Calculated properties

Calculations on ilmenite-type LiNbO3 with LDA yield a relative energy E_rel (reference: R-3c structure) of 17.26 meV atom⁻¹.
With WC, we obtain for cubic perovskite LaAlO3 (remark: doubtful: it includes the strain energy of another functional's geometry) a relative energy E_rel (reference: R-3c structure) of 4.41 meV atom⁻¹.
Calculations on In2O3 (R-3) with GGA-PBE yield a relative energy E_rel (reference: R-3c structure) of 56.51 meV atom⁻¹.